Calculated properties

HISS+SOC gives a sheet of ordered GaTe0.5S0.5 (space group P63mc) (2L) a calculated minimum direct energy gap of 1.196 eV. DFT-HSE06 predicts that a (110)-oriented surface of CoNiCuAl3 (space group P4mm) (film 6.1 angstroms in thickness) has a DOS near EF (about ±0.2 eV) of 0.284 states/eV per atom and a degree of spin polarisation around EF of -2.55 %. DFT-r2SCAN predicts that a (001)-oriented surface of TiRuO4 (space group P21/c) (film 7.3 angstroms in thickness) has a mean nearest-neighbour distance of 1.880 Å, a vertical distance between the film's topmost and bottommost nuclei of 6.307 Å and a minimum interatomic distance of 1.836 Å. DFT-HSE06 predicts that Br on the O site (next to 3 Ga) in InGaZnO4 (IGZO) (space group R3m) (substituted fraction x = 1/28) has a calculated largest energy gap near the Fermi level of 2.513 eV and a calculated HOMO-LUMO energy gap ΔEHL of 0.000 eV. As measured, undoped InGaZnO4 (R-3m) has a band gap of 3.5 eV (single crystal). DFT (LDA) gives a (110)-oriented surface of IrNi3 (space group P4/mmm) (film 9.2 angstroms in thickness) a DOS near EF (about ±0.2 eV) of 1.873 states/eV per atom, a degree of spin polarisation around EF of -24.06 % and a largest on-site spin moment of 0.591 μ_B. DFT-HSE06 gives a neutral Ag-on-Zr antisite in Zr2AgAl2 (space group P4/mbm) (40-atom cell) a DOS near EF (about ±0.4 eV) of 0.389 states/eV per atom. RPA@r2SCAN predicts that Ge2TiSiO8 (space group Pmmm) has an E_mix (ref. GeSiO4 and GeTiO4, both Pmmm) of 19.41 meV atom⁻¹. r2SCAN+SOC gives a (10-10)-oriented surface of ThNF (thorium nitride fluoride) (space group R-3m) (film 3.4 angstroms in thickness) a CBM depth below vacuum of 3.4 eV.